r²SCAN gives Sc4CoRh [C2/c] a volume of 19.6 Å³ per atom.